Computed values

* Pt2SSe3 in P3m1, neutral Se vacancy (site 2 of 3), 24-atom cell: DFT-LDA density of states within about 0.4 eV of the Fermi level 0.282 states/eV per atom
* Bi2Sb2S3Te3, neutral missing tellurium atom (VTe) (site 1 of 3) in a sheet, 20-atom simulation cell: optB88-vdW (remark: doubtful) ionization energy 5.86 eV
* Ga3AlN3As in #156: DFT (PBE) density of states within about 0.4 eV of the Fermi level 0.127 states/eV per atom
* MoWS2Te2, 2D sheet: r2SCAN meta-GGA (remark: doubtful) electron affinity 4.78 eV
* beta-TaNO, (001) slab, 7.6 Å thick: HSE06@PBE ionization energy 7.63 eV
* Ca2Pb3Sn3 in P-4m2: r2SCAN meta-GGA (remark: doubtful: it includes the strain energy of another functional's geometry) formation energy -0.36 eV per atom
* caesium calcium chloride in #65, ε_biaxial = -1.5%, strain plane (110) in the ordered-cell basis: PBE0+D3(BJ) calculated widest gap near the Fermi level 7.435 eV, calculated gap between filled and empty levels 7.435 eV
* CuTi2S4 in #141: DFT (PBEsol) lattice constant a 6.978 Å, lattice constant c 9.887 Å
* ZrSiC2 in #186: MACE-MPA-0 (machine-learned potential) lowest optical phonon at the zone centre (negative if imaginary) 58.95 cm⁻¹
* chalcopyrite AIS, lead substitutional on silver (PbAg), sublattice concentration 1/8: MACE-MPA-0 (machine-learned potential) substitution energy 0.24 eV
* Ga3P2Sb in #156: PET-OMAD-S (machine-learned potential) formation energy -0.25 eV per atom
* magnesia, (001) slab, 10.4 Å thick: DFT (PBE) (remark: doubtful: it includes the strain energy of another functional's geometry) surface energy 0.75 J/m²; vs expt.: surface energy = 1.15 J/m² (single crystal, (001) face, 298 K, in air, cleavage)
* Hf3C2N in #139: DFT (PBEsol) lattice constant a 3.229 Å, lattice constant c 13.72 Å
* Sc2InAlO6 in R3, Ti substituting for Sc (site 2 of 2), 1 in 8: PBEsol+U net spin moment of the cell 0.999 μB, largest spin moment on one atom 0.890 μB
* LaEuVPO8 in #119: DFT (PBEsol) magnetic moment 0.50 μB per atom
* InGaBN3 in P63/m: rev-vdW-DF2 (remark: doubtful: the cell and its end members may not have kept one structure) energy of mixing from InB2N3 and InGa2N3 in the P63/mcm structure -7.140 meV/atom
* Li2TaNbO6 in #38, (010) slab, 6.6 Å thick: HSE06@PBE calculated band gap 5.97 eV
* ordered CdTe0.5S0.5 in #115: r2SCAN+D3(BJ) bulk modulus 51 GPa
* CoNiSi4, (100) thin film, slab thickness ca. 8 Å, Miller indices {110} in the underlying cubic lattice, Ru substitution at the outermost Co positions: DFT-LDA calculated band gap 0.00 eV
* GeSi2N4 in I-42d, neutral O interstitial, 28-atom cell: HSE06@PBE calculated widest gap near the Fermi level 4.243 eV, calculated gap between filled and empty levels 4.243 eV
* MnP-type PdSi in Pnma, (100) surface, 13.9 Å film: r2SCAN meta-GGA surface energy 1.67 J/m²
* yttrium monoaluminate, (11-20) thin film, ~11 Å thick, outermost O replaced by S: HSE06@PBE ionization energy 8.23 eV
* LaRu4P12 in #204: vdW-DF-C09 density of states within about 0.4 eV of the Fermi level 0.229 states/eV per atom
* Ga2Al2P3As in #25: DFT (PBE) bulk modulus 76 GPa